Simulation summary

[rev-vdW-DF2] reaction Al(CH3CH(CH2)CH3)2(Me-amd)* → Al(CH3CH(CH2)CH3)(Me-amd)* + CH3CH(CH2)CH3* on Al/Cu-terminated θ-CuAl2(101), Me-amd: N,N'-dimethylacetamidinate (remark: this method missed its lab check): activation barrier from the adsorbed reactant = 0.37 eV, energy of the transition state relative to the gas-phase reactant = -1.22 eV
[HSE06-D3(BJ) on r2SCAN+rVV10 geometries] antiparallel bilayer of GaSe-type InS on SnSe2 sliding from AbC AccA to AbC BaaB stacking, bottom-up stacking notation, uppercase anions, strained into a commensurate 1×1 cell (remark: not checked against measurements): change in the electrostatic potential step (vacuum above minus below) = -18.5 mV, switchable 2D polarization (half the magnitude of the change in the vertical dipole per area) = 0.082 pC/m
[r2SCAN+rVV10] bare Al(111), band of the C-H stretch of CH bonded to two C (4 modes per cell) at the reacting site after the step RuCp2 → Ru(C5H5)* + C5H5*, 1.1 nm² cell (remark: not checked against measurements; the product may have lower forms): infrared intensity (per cell, field normal to the surface) = 0.6 km/mol
[r2SCAN ΔSCF on r2SCAN+rVV10 geometries] bare θ-TaN(0001), ending in Ta, surface Ta atom (bonded to 3 N, and to Si and Cl of the adsorbate; level with the adsorbate-free surface's top heavy atom) beside reacted SiMe3Cl (split into C2H6Si (on Ta), CH3 (on Ta) and Cl (on Ta)), coverage 1.12 per nm² (remark: its lab check passed, but had no case like this; the surface is metastable, as it has a lower form; its calibration, in a metal, may not carry over; other products may be lower): core-level Ta 4f7/2 binding energy (from the Fermi level, calibrated to one measured line) = 22.67 eV
[HSE06 ΔSCF on r2SCAN geometries] α-SnO (P4/nmm), Y–H defect pair (Y_{Sn}–H_{i}), charge 0, atom: O with 3 Sn at 2.20 to 2.25 Å and 1 Y at 2.22 Å, 2.2 Å from the defect (remark: such values missed their lab check): core-level O 1s binding-energy shift (relative to the perfect crystal) = 0.05 eV
[r2SCAN+rVV10] O-centered Al₂O dangling bond near the monolayer MoS2–amorphous Al2O3 interface after H addition, at a depth of 1.3 Å in amorphous Al2O3 from interface 1 (remark: one site in one model; this method missed its lab check): O-H bond length (charge state 0) = 0.970 Å, harmonic O-H stretch wavenumber (charge state 0) = 3600 cm-1, anharmonic O-H stretch wavenumber (charge state 0) = 3363 cm-1, harmonic O-D stretch wavenumber (charge state 0) = 2621 cm-1, anharmonic O-D stretch wavenumber (charge state 0) = 2495 cm-1
[optB88-vdW//rev-vdW-DF2] SiCl4 adsorbed on Si-terminated TaSi2(10-12) precovered with 3.9 N(CH3)2 per nm², 1.53 nm² cell (remark: the same calculation in rev-vdW-DF2 missed its lab check on clean surfaces): adsorption energy (negative if bound) = -0.54 eV, change in adsorption energy from the clean surface (positive if weaker) = -0.01 eV
[PBEsol on HSE06 geometries] wurtzite ZnO (P6_3mc), Li–vacancy defect pair (Li_{Zn}–v_{O}), charge 0, spin 1/2, about Cs symmetry, nucleus: O with 4 Zn at 1.94 to 1.99 Å, 1.94 Å from the atom with the most spin, mean of 2 alike, the higher in isotropic coupling's size of 2 such (remark: this charge is never the stable one): isotropic ¹⁷O hyperfine coupling a = -22.2 MHz, axial ¹⁷O hyperfine coupling b (A∥ = a + 2b) = -4.91 MHz, quadrupole coupling eQVzz/h of ¹⁷O = -0.85 MHz, net spin on the atom (in its Voronoi cell) = 0.035 electrons
[r2SCAN with half a core hole] a-InGaZnO4 obtained at a quenching rate of 3 K ps⁻¹, O atom (of a hydroxyl; neighbours Ga at 1.89 Å (which has 4 O), Zn at 2.03 Å (4 O), Zn at 2.13 Å (5 O); H at 1.018 Å; 1.02 Å from the defect) at interstitial H (charge +1; as a hydroxyl; nearest metals Ga at 2.2 Å, Zn at 2.4 Å, Zn at 2.4 Å, Zn at 2.5 Å and In at 2.7 Å) (remark: such values missed their lab check; a learned potential made the glass): shift of the onset of the O K-edge absorption (relative to the same atom without the defect) = 1.90 eV, shift of the centroid of the O K-edge absorption (relative to the same atom without the defect) = 1.32 eV
[GGA-PBEsol] amorphous SiO2 with a surface OH density of 4.1 nm⁻², band of the Si-O stretch of OH bonded to Si (mixed with the bend of OH bonded to Si; motion of the slab's own bonds; the higher in wavenumber of 2 such; one mode per cell) at the reacting site after the step O-H* + SiMe3(OEt) → O-SiMe2(OEt)* + CH4, cell area 1.5 nm² (remark: not checked against measurements; one small patch, and a learned potential made the glass; the product may have lower forms): infrared intensity (per cell, field normal to the surface) = 84 km/mol
[rev-vdW-DF2] single In adatom on clean tetragonal W2N(001) (β-Mo2N structure) (remark: the same calculation in r2SCAN+rVV10 missed its lab check on barriers; the surface is metastable, as it has a lower form): hopping diffusion barrier in the easiest direction = 0.653 eV
[r2SCAN ΔSCF on r2SCAN+rVV10 geometries] hydroxylated hexagonal La2O3(0001) with a surface OH concentration of 10.0 × 10¹⁴ cm⁻², Si atom (in H2ISi; bonded to 2 H and I, and to O of the surface) of reacted SiH2I2 (split into H2ISi (on O) and I (on La)), surface concentration Γ = 0.83 nm⁻² (remark: its lab check passed, but had no case like this; one of several forms of this termination; the surface is metastable, as it has a lower form; other products may be lower; a little less sure, as it converged slowly): core-level Si 2p3/2 binding energy (from the vacuum level of the adsorbate-free surface, calibrated to one measured line) = 104.97 eV